Simulation summary

3C-carborundum [F-43m, #216], Mn interstitial defect, defect charge of +1 | PBEsol | manganese–silicon distance for the 4 closest silicon neighbors: 2.08 angstrom | stretching force constant between manganese and each of its 4 nearest silicon atoms: 15.6 eV/Å² | manganese–carbon distance for the 6 closest carbon neighbors: 2.17 angstrom | stretching force constant between manganese and each of its 6 nearest carbon atoms: 5.4 eV/Å²